DFT results

| crystal | symmetry | system | method | remark | result |
|---|---|---|---|---|---|
| Ti$_5$InBi$_2$ | I4/mcm | - | PBEsol | - | volume 19.0 Å3/atom |
| ScZr$_2$Ni$_2$ (1 0 0) | P4/mbm | 3.6 Å thick film | MS0 | - | work function φ 3.36 eV |
| ScIn$_4$N$_5$ | Cm | Si$_{In}$ center (site 4 of 4), site fraction 1/12 | SCAN+rVV10 | - | calculated maximum bandgap in the neighbourhood of the Fermi energy 0.859 eV; calculated HOMO-LUMO gap 0.000 eV |
| In$_5$GaP$_2$As$_4$ | P3m1 | In$_{P}^{0}$ center (next to 4 In), 36-atom supercell | r²SCAN+rVV10 | doubtful: the moment doesn't fit the electron count, so bands are partly filled on this k-mesh | total spin magnetic moment of the cell 1.556 μ_B; largest atomic spin magnetic moment 0.221 μ_B |